| Formula | Space group | Theory | Result |
|---|---|---|---|
| PbRbPS₄ | No. 62 | HSE06 | calculated least direct gap 3.31 eV; calculated band gap with spin-orbit coupling 3.02 eV; calculated least direct gap with spin-orbit coupling 3.10 eV |
| C12H24CuN10O8 | P-1 | r²SCAN+rVV10 | electron density of states mass 10 m_e; effective density of conduction states at 300 K 8.3e+20 per cm³; distance to the next conduction band of its spin 0.81 eV; distance to the conduction bottom of the other spin 0.79 eV; hole density of states mass 14 m_e; effective density of valence states at 300 K 1.3e+21 per cm³ |